Computed values

compound & case & theory & remark & energy barrier for three-dimensional migration [eV] \\
\hline
3C-silicon carbide & diffusion of interstitial F, q = -1 & DFT-HSE06 & At the lowest form or the saddle a carrier is only weakly bound, and spreads over much of the supercell; At the highest saddle the closed shell isn't the lowest electronic state & 3.00 \\